{"compound": "Hf(OiPr)4 adsorbed on amorphous SiO2 with 4.1 F per nm²", "system": "undissociated, 0.69 molecules/nm²", "method": "r2SCAN+rVV10", "remark": "one small patch, and a learned potential made the glass; the surface is metastable, as it has a lower form", "net Bader charge on the adsorbate [e]": 0.03, "vacuum level shift on adsorption [eV]": -0.78}
{"compound": "elementary step AlH₂(N(CH₃)₃)* → AlH₂* + N(CH₃)₃* over the Al/Ir-terminated IrAl(110) slab", "method": "RPBE//rev-vdW-DF2", "remark": "a bond is so stretched that an adsorbate may be little more than its pieces; only an estimate, as no saddle converged", "activation barrier from the adsorbed reactant [eV]": 0.66}